{"formula": "C6H8N6", "sg": "C2/c, no. 15", "xc": "r²SCAN+rVV10", "distance to the convex hull [meV per atom]": 211, "E_coh per atom [eV/atom]": 4.69, "crystal density [g/cm^3]": 1.58}
{"formula": "Hf2SbSe2", "sg": "R-3m, no. 166", "xc": "r²SCAN+rVV10", "mean atoms-in-molecules (AIM) basin volume for Hf [Å^3]": 14.5, "mean atoms-in-molecules (AIM) basin volume for Sb [Å^3]": 30.9, "mean atoms-in-molecules (AIM) basin volume for Se [Å^3]": 32.3}
{"formula": "SrWN3", "sg": "P1, no. 1", "xc": "r2SCAN", "5d-projected electron count per W site in the occupied bands": 3.5, "occupied W 5d band centre relative to the VBM [eV]": -4.01, "2p-projected electron count per N site in the occupied bands": 4.1, "occupied N 2p band centre relative to the VBM [eV]": -3.09}
{"formula": "CrFe2Ni", "sg": "I4/mmm, no. 139", "xc": "r2SCAN", "average Bader charge of Cr [e]": 0.62, "average Bader charge of Fe [e]": -0.01, "average Bader charge of Ni [e]": -0.61}
{"formula": "TbIr2Si2", "sg": "P4/nmm, no. 129", "xc": "r2SCAN", "elastic stiffness C11 [GPa]": 281, "elastic stiffness C12 [GPa]": 157, "elastic stiffness C13 [GPa]": 146, "elastic stiffness C33 [GPa]": 299, "elastic stiffness C44 [GPa]": 74.3, "elastic stiffness C66 [GPa]": 73.9}
{"formula": "Rb5LaMo4O16", "sg": "P2/m", "xc": "HSE06", "calculated band gap [eV]": 5.4}
{"formula": "K4CaF6", "sg": "R-3c, no. 167", "xc": "r2SCAN", "average Bader charge of K [e]": 0.88, "average Bader charge of Ca [e]": 1.63, "average Bader charge of F [e]": -0.86}
{"formula": "K2Hf2O5", "sg": "Pnna, no. 52", "xc": "r²SCAN with spin–orbit coupling", "spin-splitting energy ΔE (VB) [meV]": 0.00, "valence-band spin-splitting constant [eV Å]": 0.00, "conduction-band spin splitting Δc [meV]": 0.00, "spin-splitting coefficient α for conduction electrons [eV Å]": 0.00}
{"formula": "K2Cd2OSe2", "sg": "C2/m, no. 12", "xc": "r²SCAN+rVV10", "4p-projected electron count per Se site in the occupied bands": 5.2, "occupied Se 4p band centre relative to the VBM [eV]": -1.56}
{"formula": "Sc3CoRu2Sn3", "sg": "P-62m, no. 189", "xc": "r2SCAN", "Fermi-level density of states [per eV per atom]": 0.60}
{"formula": "C11H11FN2OS", "sg": "P-1, no. 2", "xc": "r²SCAN+rVV10", "density of states effective mass for electrons [m0]": 4.8, "conduction-band effective DOS at 300 K [per cm³]": 2.6e+20, "splitting between the lowest and second-lowest conduction bands [eV]": 0.01, "effective hole mass [m0]": 29, "m*_DOS,h [m0]": 14, "effective density of states in the valence band at 300 K [per cm³]": 1.4e+21}
{"formula": "Rb3SiTe3", "sg": "C2/m, no. 12", "xc": "r²SCAN+rVV10", "mean atoms-in-molecules (AIM) basin volume for Rb [Å^3]": 31.0, "mean atoms-in-molecules (AIM) basin volume for Si [Å^3]": 16.8, "mean atoms-in-molecules (AIM) basin volume for Te [Å^3]": 55.9}
{"formula": "CaBi2O5", "sg": "P21/c", "xc": "r2SCAN", "electron effective mass along b [m0]": 1.4, "conduction-band effective mass at 6° from the c axis [m0]": 2.4, "CB effective mass me* at 6° from the a* direction [m0]": 11}
{"formula": "Cs2RbK2CuSb2", "sg": "R-3m, no. 166", "xc": "r²SCAN+rVV10", "hydrostatic pressure coefficient of the energy gap [meV/GPa]": 265, "calculated band gap volume deformation potential [eV]": -4.62, "calculated slope of the minimum direct gap vs. ln(V/V0) [eV]": -5.02, "bulk modulus B [GPa]": 17.5}
{"formula": "K4Y3USe8", "sg": "R-3m, no. 166", "xc": "r²SCAN+rVV10 shifted to the HSE06 gap", "RI (long-wavelength limit)": 2.42, "high-frequency relative permittivity": 5.87, "index of refraction at 589 nm": 2.22, "birefringence in the long-wavelength limit": 0.380, "birefringence (λ = 589 nm)": 0.017, "photon energy at which the direct absorption coefficient reaches 1 μm⁻¹ [eV]": 1.10}
{"formula": "CsAcSeS", "sg": "R3m", "xc": "r²SCAN+rVV10", "effective mass of electrons in the (001) plane [m0]": 0.53, "conduction-band effective mass along c [m0]": 0.76}
{"formula": "Nb3As2", "sg": "P4/m, no. 83", "xc": "r2SCAN", "Fermi-level density of states [per eV per atom]": 0.55}
{"formula": "C10H7ClN2O2", "sg": "P21", "xc": "HSE06", "calculated band gap [eV]": 1.9}
{"formula": "C22H16N2O14", "sg": "P-1, no. 2", "xc": "HSE06", "calculated smallest direct band-gap energy Eg,dir [eV]": 3.86, "calculated E_gap with SO coupling [eV]": 3.86}
{"formula": "La8GaSb5", "sg": "I-4, no. 82", "xc": "r²SCAN+rVV10", "average Bader charge of La [e]": 1.31, "average Bader charge of Ga [e]": -1.81, "average Bader charge of Sb [e]": -1.74}
{"formula": "ZnIn2Ga", "sg": "P4/mmm", "xc": "r2SCAN", "optical reflectivity R at 450 nm [%]": 92, "optical reflectivity R at 550 nm [%]": 92, "optical reflectivity R at 633 nm [%]": 92, "optical reflectivity R at 650 nm [%]": 92}
{"formula": "Ba8RhIn2", "sg": "C2/m, no. 12", "xc": "r2SCAN", "Js [T]": 0.056, "DOS spin polarization at EF [%]": -13}
{"formula": "Ru2MoGa", "sg": "Fm-3m", "xc": "r2SCAN", "Ru 4d partial density of states at the Fermi level per eV per Ru atom": 0.39, "Mo 4d partial density of states at the Fermi level per eV per Mo atom": 1.30, "Ga 4s partial density of states at the Fermi level per eV per Ga atom": 0.040, "Ga 4p partial density of states at the Fermi level per eV per Ga atom": 0.028}
{"formula": "Ti6SnSb", "sg": "Pm-3, no. 200", "xc": "r2SCAN", "3d-projected electron count per Ti site in the occupied bands": 3.0, "barycentre of the filled part of the Ti 3d band referenced to the Fermi energy [eV]": -1.38, "5s-projected electron count per Sn site in the occupied bands": 1.3, "barycentre of the filled part of the Sn 5s band referenced to the Fermi energy [eV]": -8.46, "5p-projected electron count per Sn site in the occupied bands": 3.4, "barycentre of the filled part of the Sn 5p band referenced to the Fermi energy [eV]": -3.11}